{"compound": "Mg4CrRhV6O16", "space_group": "R-3m, No. 166", "method": "r2SCAN meta-GGA", "volumetric mass density [g/cm3]": 4.55, "energy relative to competing phases [meV atom⁻¹]": 71, "cohesive energy per atom [eV per atom]": 5.78}
{"compound": "Ti13Se12S14", "space_group": "P-3m1, No. 164", "method": "DFT-LDA", "volumetric mass density [g/cm3]": 4.70, "energy relative to competing phases [meV atom⁻¹]": 35, "DOS at E_F [per eV per atom]": 0.38}
{"compound": "ordered Mg0.25Zn0.75O", "space_group": "P-43m, No. 215", "method": "r2SCAN meta-GGA", "volumetric mass density [g/cm3]": 5.01, "energy relative to competing phases [meV atom⁻¹]": 37, "cohesive energy per atom [eV per atom]": 4.12}
{"compound": "AgCoP2S6", "space_group": "C2", "method": "r2SCAN+rVV10", "volumetric mass density [g/cm3]": 3.64, "energy relative to competing phases [meV atom⁻¹]": 35, "cohesive energy per atom [eV per atom]": 3.67}
{"compound": "ordered Cs0.5Rb0.5ScO2", "space_group": "P4mm, No. 99", "method": "r2SCAN+rVV10", "volumetric mass density [g/cm3]": 4.27, "energy relative to competing phases [meV atom⁻¹]": 28, "cohesive energy per atom [eV per atom]": 5.64}
{"compound": "europium(III) borate (EuBO3)", "space_group": "R-3c, No. 167", "method": "r2SCAN meta-GGA", "volumetric mass density [g/cm3]": 5.53, "energy relative to competing phases [meV atom⁻¹]": 62, "cohesive energy per atom [eV per atom]": 6.34}
{"compound": "NaHf2Al3C3Sb2", "space_group": "P6_3/mmc, No. 194", "method": "r2SCAN meta-GGA", "volumetric mass density [g/cm3]": 6.98, "energy relative to competing phases [meV atom⁻¹]": 228, "cohesive energy per atom [eV per atom]": 5.16, "DOS at E_F [per eV per atom]": 0.48}
{"compound": "Si2AsH4", "space_group": "R-3", "method": "r2SCAN meta-GGA", "volumetric mass density [g/cm3]": 1.80, "energy relative to competing phases [meV atom⁻¹]": 23, "cohesive energy per atom [eV per atom]": 3.09}